monoclinic ZrO2 [#14], nitrogen substituting for oxygen (NO), charge 0, spin 1/2, on the O site with 3 Zr at a mean 2.09 Å, about C1 symmetry, nucleus: Zr with 6 O at 2.05 to 2.27 Å and 1 N at 2.12 Å, 2.12 Å from the atom with the most spin by HSE06 (remark: this charge is never the stable one; the isotropic part lacks core polarization) → axial hyperfine parameter b of ⁹¹Zr (defined by A∥ = a + 2b) -0.92 MHz